Simulation summary

[LAK] Pd₂AuZn₃ [P4/mmm], at 2.5 GPa: density of electronic states g(E) within roughly 0.2 eV on either side of the Fermi level = 0.301 states/eV per atom
[DFT-PBEsol] MgLaScCd [F-43m]: density of electronic states g(E) within roughly 0.2 eV on either side of the Fermi level = 1.220 states/eV per atom, average electron speed at the Fermi level = 2.470 10⁵ m/s, polycrystalline shear modulus in the Voigt-Reuss-Hill approximation = 21.61 GPa, modulus of elasticity (Hill average) = 56.84 GPa, elastic stiffness c11 = 62.72 GPa, elastic stiffness c12 = 45.50 GPa
[r2SCAN+SOC] YTi2Mn3 [P4/mmm] (remark: doubtful): density of electronic states g(E) within roughly 0.2 eV on either side of the Fermi level = 0.962 states/eV per atom, highest spin moment of any atom = 2.862 Bohr magnetons, magnitude of the largest atomic orbital magnetic moment = 0.008 Bohr magnetons
[r2SCAN+SOC] Sc₂HfTe₄ [Cmmm], +2% biaxial strain in the (001) plane, other dimensions held: density of electronic states g(E) within roughly 0.2 eV on either side of the Fermi level = 0.638 states/eV per atom
[DFT-PBEsol] TaRh [Pnma]: density of electronic states g(E) within roughly 0.2 eV on either side of the Fermi level = 0.586 states/eV per atom, polycrystalline shear modulus in the Voigt-Reuss-Hill approximation = 81.48 GPa, modulus of elasticity (Hill average) = 219.7 GPa, ν_VRH = 0.348, vL (polycrystal) = 4.819 km s⁻¹, transverse sound velocity vt of the polycrystalline aggregate = 2.324 km s⁻¹
[optB88-vdW] Pt₅AlSi [P4/mmm]: density of electronic states g(E) within roughly 0.2 eV on either side of the Fermi level = 0.483 states/eV per atom
[DFT (r2SCAN)] Ta3Al5 [Cmmm]: density of electronic states g(E) within roughly 0.2 eV on either side of the Fermi level = 0.439 states/eV per atom, polycrystalline shear modulus in the Voigt-Reuss-Hill approximation = 80.58 GPa, modulus of elasticity (Hill average) = 205.6 GPa, ν_VRH = 0.276, vL (polycrystal) = 5.470 km s⁻¹, transverse sound velocity vt of the polycrystalline aggregate = 3.044 km s⁻¹
[DFT-PBEsol] SrMgAgAl₂ [Imm2], on the lattice of SrMgInAl2: density of electronic states g(E) within roughly 0.2 eV on either side of the Fermi level = 0.548 states/eV per atom, polarization-averaged intraband plasma energy = 5.142 eV, mean ρ0 × λ over crystal directions = 13.40 10⁻¹⁶ Ω m²